Simulation summary

crystal & space group & method & result \\
\hline
Mg$_5$Zn$_3$ & #139 & r²SCAN & ε″ (interband, 0.5 eV) 126; ε″ (interband, 0.75 eV) 81; ε″ (interband, 1 eV) 39; ε″ (interband, 1.25 eV) 29; ε″ (interband, 1.5 eV) 40; ε″ (interband, 2 eV) 15 \\
Ca3Ni2Sn7 & Cmmm & r²SCAN & colour parameter L* 76; a* value 4; colour coordinate b* -6; C* value in CIELAB color space 7 \\
CsKAs2 & Amm2 & HSE & calculated band gap 0.00 eV \\
Mg$_9$InGa$_2$ & #123 & r²SCAN & C11 74.8 GPa; C12 33.9 GPa; C13 31.3 GPa; C33 76.7 GPa; C44 27.5 GPa; C66 27.7 GPa \\